Simulation summary

rhombohedral Ti2AlC in #160, vanadium-on-titanium substitution (site 1 of 2), 1 in 14; HSE; D(E) averaged from about 0.4 eV below to about 0.4 eV above E_F 0.294 states/eV per atom
tetragonal Ti5ZnAl4 in #123, neutral missing zinc atom (v_{Zn}), 40-atom cell; r²SCAN; D(E) averaged from about 0.4 eV below to about 0.4 eV above E_F 0.855 states/eV per atom